According to PBEsol, AlGaSTeSe (space group P1, No. 1) has a calculated band gap of 1.90 eV.

At the PBEsol level, HfNF (space group R-3m, No. 166) (remark: without LO-TO splitting) shows a highest-frequency Γ mode without LO–TO splitting of 619 cm^-1.

At the HSEsol level, Hg2AgMgTe4 (space group Ama2, No. 40) shows a mean density of states in a window of roughly ±0.4 eV centred on E_F of 0.388 states/eV per atom.

According to PET-OMat-S (machine-learned potential), KCsTeSe (space group P3m1, No. 156) has a bulk modulus of 12 GPa.